Calculated properties

According to PBEsol on r2SCAN+rVV10 geometries, a free-standing (100) film of 6 cation layers cut from polar orthorhombic (Pca21) ZrO2 (polar axis c, 1×2 cell, bare, doped with 1 Be for Zr and 1 O vacancy per 51 Å² cell, dopants in the second cation layer) (remark: the same calculation in r2SCAN+rVV10 missed its lab check; the doped film is only metastable with the dopants in the middle; includes a rearrangement of a face with the dopants in the middle) has a ΔE_seg(Be) relative to the middle of the film, < 0 if favorable of -0.865 eV per Be.
At the r2SCAN on HSE06 geometries level, N on O's site next to N on O's site in ZrSiO4 in I41/amd (charge +1, spin 1/2, about C1 symmetry, nucleus: Si with 3 O at 1.60 to 1.61 Å and 1 N at 1.78 Å, 1.78 Å from the atom with the most spin) (remark: a lower, rearranged state exists; the isotropic part lacks core polarization) shows an isotropic hyperfine constant a(²⁹Si) of 22.3 MHz and an anisotropic HF interaction constant b for ²⁹Si (defined by A∥ = a + 2b) of -0.58 MHz.
At the r2SCAN+rVV10 level, an O atom (bonded to 3 Ta of the surface; one of 3 alike) of reacted O3 (split into 3 × O (on Ta)) on bare Ta(110) (coverage 0.81 per nm²) (remark: other products may be lower) shows a shortest O–Ta bond length to the surface of 2.01 Å, a length of the longest bond from oxygen to surface tantalum of 2.06 Å and a perpendicular height above the outermost heavy atom of the adsorbate-free substrate of 1.1 Å.
At the PBEsol + dilute-defect thermodynamics level, one extra Mo atom in Mo5Si3 in I4/mcm (having taken the site of one Si, which it pushed off) (remark: not checked against measurements) shows an effective defect formation energy in the stoichiometric compound at low temperature of 5.68 eV.
According to TASK on r2SCAN geometries, GaN (P63mc) at a doping level of 1.2×10²¹ cm⁻³ (2.78% substitution of Ga by Ti) (periodic array of neutral dopants, at the undoped r2SCAN lattice, site symmetry m, no spin-orbit coupling) (remark: not checked against measurements; another form is close in energy, and other methods may prefer it; dopant states pin the Fermi level, so the carrier count is an estimate) has a Fermi level relative to the conduction band minimum of 0.275 eV.
According to CCSD(T)//ωB97X-D3(BJ), the vapor-phase ligand metathesis of WHCl4 with BH3 giving WH2Cl3 and BH2Cl (remark: not checked against measurements; a structure keeps a stray imaginary mode; strong spin-orbit coupling is left out) has an enthalpy change of the reaction at 298 K of -25.7 kJ mol⁻¹.
At the optB88-vdW//rev-vdW-DF2 level, the reaction Ni(CH2CHCH2)(Cp)* → Ni(cyclo[CCHCHCHCH])(CH2CHCH2)* + H* on Al/Ni-terminated NiAl(110) precovered with 22.4 Ni per nm² (0.94 nm² cell) (remark: the same calculation in rev-vdW-DF2 missed its lab check on clean surfaces' barriers; the barrier may be too high, as the path starts above the reactants' lowest state; only an estimate, as no saddle converged) shows a transition-state level on the energy profile, with the gas-phase reactant as zero of -2.10 eV.
At the r2SCAN with half a core hole level, an O atom (neighbours In at 2.02 Å (which has 5 O), In at 2.09 Å (5 O), In at 2.10 Å (3 O); 2.88 Å from the defect) at an O vacancy (charge 0; the missing O was bonded to 1 In and 2 Zn; nearest metals In at 1.7 Å, Zn at 1.7 Å, Zn at 2.6 Å, In at 3.5 Å and In at 3.6 Å) in indium zinc oxide (amorphous, 5 In per 1 Zn) (remark: such values missed their lab check; a learned potential made the glass) shows an O K-edge onset energy relative to that of the same atom in the defect-free cell of -0.12 eV and an O K-edge NEXAFS centroid shift referenced to the same atom without the defect of -0.20 eV.
At the r²SCAN level, an In atom (bonded to 6 O; 3.60 Å from the defect) at an O vacancy holding one H (charge +1; as H on metal; the missing O was bonded to 1 In, 2 Ga and 1 Zn; nearest metals Ga at 1.8 Å, Zn at 1.8 Å, In at 2.2 Å, Ga at 2.9 Å and In at 3.7 Å) in amorphous In-Ga-Zn oxide (In:Ga:Zn = 2:1:1) (remark: such values missed their lab check, which had only other elements; a learned potential made the glass) shows a C_Q (e²qQ/h) of ¹¹⁵In of -152 MHz and an EFG asymmetry parameter η of 0.83.
According to r²SCAN, vacancy-mediated migration of Pt in NbN in P-6m2 (on Nb's site, paired with a vacancy of Nb, rich limits set by the pure elements or spontaneous vacancies, ignoring other compounds) (remark: this method missed its lab check; diffusion in real samples may be far faster) has an Ea for diffusion, equilibrium cv, Nb-rich of 5.81 eV and an Ea for diffusion, equilibrium cv, N-rich of 3.16 eV.
According to r2SCAN+rVV10, an unsupported (110) nanosheet comprising 6 cationic layers of t-HfO2 (P42/nmc) (indexed on a 3.6 × 3.6 × 5.2 Å cell, with 2 NH3 taken up on each face per 26 Å² cell) (remark: not checked against measurements; it may have no barrier to the lower form; only metastable) has a surface energy (mean of both faces, relative to the crystal and free NH3 at 0 K) of 0.99 J m-2, an E − E_ref (ref.: bulk monoclinic P21/c with isolated NH3 at 0 K) of 396.5 meV per cation and an excess energy over the most stable geometry identified for the same slab of 240 meV per cation.
At the ωB97M(2) with measured sublimation enthalpies level, the reaction Rh(CH2CHCH2)3(g) + 17/2 O3(g) → Rh(s) + 9 CO2(g) + 15/2 H2O(g) (remark: the same calculation in ωB97M-V missed its lab check) shows a change in enthalpy on reaction, ΔH, at 298 K of -72.56 eV.
At the B3LYP-D4/C-PCM with no outer waters level, aqueous [Hf(C6H4NO2)(OH)(H2O)5]²⁺ (dodecahedral, singlet, ligand bound by 1 carboxyl O and 1 ring N; ligand, in any protonation state: picolinate) shows a Hf-O(carboxy) bond length of 2.114 Å, a bond distance between the hafnium centre and the N donor in the ligand ring of 2.414 Å, a r(Hf-OH) of 1.989 Å, a shortest hafnium–water bond length of 2.275 Å and a longest Hf–OH2 bond length of 2.347 Å.
According to r2SCAN+rVV10, the reaction Si-OH + H2S → Si-SH + H2O of one molecule with one Si-OH bond in OH-containing amorphous SiO2 (OH/Si molar ratio 1/6, cell composition Si36O75H6) (at one 1.61 Å bond picked for a low transition state, with the attacked Si bonded to 4 O, and the leaving O to 1 H and 1 Si at an angle of 119° to the bond, at the transition state) (remark: the glass is a bond-switching model; the highest of 2 saddles) has an imaginary-mode wavenumber with the rest of the host held rigid of 399 cm⁻¹, a distance between the attacked Si and the leaving O of 1.78 Å, a distance of the molecule's sulfur atom from the attacked silicon atom of 2.46 Å, a distance between the S of the molecule and the transferred H of 1.82 Å and a distance between the leaving-group oxygen and the transferring hydrogen of 1.09 Å.
According to r²SCAN, a vacancy of Se next to a vacancy of Zn in zinc-blende ZnSe in F-43m (charge -2, atom: Zn with 4 Se at 2.38 to 2.49 Å, 3.9 Å from the defect) has a Zn Bader charge q (ground state) of 0.78 e and a change in Zn Bader charge relative to the perfect crystal of -0.02 e.
At the rev-vdW-DF2 level, CH3O adsorbed on Mo(110) precovered with 5.3 I per nm² (1.12 nm² cell) (remark: this method missed its lab check on clean surfaces; the layer rearranges into a higher form than its reference, and a lower one may exist) shows a reaction energy to form it from the gases CH4, H2O and H2 of -0.08 eV and a change in E_ads with respect to the pristine surface (positive = less strongly bound) of 0.45 eV.
According to GGA-PBEsol, Al-site S at the coincidence interface of RuAl(110) on O-terminated α-quartz SiO2(0001) (one solute atom per 1.26 nm², matched at 10:6 surface cells, rotated by 0°, SiO2 strained by 1.1% and -1%) (remark: the same calculation in r2SCAN missed its lab check; an idealized interface, with no sites tried inside the SiO2; the partner has distorted; the interface was relaxed in a higher electronic state; the conductor would break within itself first; the fracture surfaces are metastable; the bare oxygen-rich face may have a lower form) has a Rice-Wang strengthening energy per solute atom (positive = strengthening, negative = embrittling), solute remaining on the RuAl surface of -1.05 eV.
At the PBEsol ΔSCF on r2SCAN geometries level, the V_O–Y_Al complex in alpha-Al2O3 in R-3c (charge 0, atom: Al with 5 O at 1.84 to 2.01 Å, 1.9 Å from the defect) (remark: such values missed their lab check, which had only other elements) shows an Al 2p core-level shift relative to the perfect crystal of -0.78 eV.
According to a mean-field microkinetic model on rev-vdW-DF2 (worse than guessing on published processes), Ti(N(CH3)2)4/SiCl4/H2 thermal ALD of TiSi on the Si-terminated TiSi(210) surface (axes b < c < a) (doses: 10 Pa for 2 s then 100 Pa for 10 s then 100 Pa for 10 s, with 5 s purges) (remark: this model missed its lab check; growth from the precursor alone may be false; the model has no sink for the precursor's carbon, so any that stays limits growth; whether it grows is reversed if a metal atom can join or leave the film with one halogen; saturation is unsure, as dense layers rebuild the surface; no growth of TiSi, with solid TiN favoured; that may be false, as this functional puts deposition too far uphill) has a net growth per cycle (GPC) of Si at 100 °C of 0.00 atoms/nm² and a net growth per cycle (GPC) of Ti at 100 °C of 0.00 atoms/nm².
At the transition-state theory on ωB97M-V//r2SCAN+rVV10 with a CCSD(T) cluster correction level, the reaction SnH4(g) + H* → SnH3* + H2(g) (exchange with a surface group; the molecule's Sn atom gives one of its own H atoms to the leaving group, and takes the surface's) at a surface Si atom at a step's edge on H-passivated Si(001)-(2×1) with nonrebonded SB step edges (4.73 nm² cell) (remark: not checked against measurements) shows a lg(k/s⁻¹), adsorbed state → TS, at 800 °C of 3.8.
According to harmonic transition-state theory on rev-vdW-DF2, the reaction Ru(C6H6)(chd)* → Ru(cyclo[CCHCHCHCHCH])(chd)* + H* on Ru(10-15) precovered with 1.2 chd per nm² (1.69 nm² cell, chd: 1,3-cyclohexadiene) (remark: this method missed its lab check on clean surfaces' barriers; may be too fast, as any rise to the separated fragments isn't counted) has a log10(reaction probability per collision from the gas) at 300 °C, site blocking by the layer ignored of 0.0.
According to optB88-vdW//rev-vdW-DF2, the reaction Hf(CH2)(CH3)Cp2* → Hf(CH3)Cp2* + CH2* on Si-terminated HfSi(210) (axes b < c < a) (remark: this method puts whole depositions too far uphill) has a reaction energy at infinite separation of the adsorbed species of -0.02 eV.
At the r²SCAN level, the (111) surface of ZrN in Fm-3m (15.9 Å slab, with a stepped cut in a cell of 6.49 × 6.49 Å at 60°, on one of the slab's two faces, for the outermost Zr atom) (remark: r2SCAN probably overstates the clean faces' magnetism) shows a Bader charge of 1.75 e, a minimum Zr-N distance of 2.03 Å and an atomic moment μat of 0.13 Bohr magnetons.
According to ωB97X-D3(BJ), the gas-phase abstraction Rh(cod)Cp + F → Rh(cyclo[CH2CH2CHCHCH2CHCHCH])Cp + HF (cod: 1,5-cyclooctadiene) has a Hirshfeld charge q(Rh) in the first product of 0.35 e, a length of the newly formed F–H bond in the second product of 0.93 Å, a Mayer bond order of the second product's new fluorine–hydrogen bond of 0.97 and a partial atomic charge of fluorine in the second product (Hirshfeld method) of -0.22 e.